Calculated properties

Al2Cu4ScV (space group I4_1/amd, tetragonal) was studied in r2SCAN, where its total magnetic moment per atom equals 0.0 μB/atom.
Li2FeSiO4 (space group Pmn21) was studied in r2SCAN+U, where its electron density-of-states effective mass equals 0.67 mₑ, its conduction-band effective DOS at 300 K equals 1.4e+19 cm⁻³, its separation between the lowest conduction band and the next one of the same spin equals 0.15 eV, its hole effective mass m_h* equals 31 mₑ, its effective hole mass for density of states calculations equals 23 mₑ and its effective DOS N_v (T = 300 K) equals 2.8e+21 cm⁻³.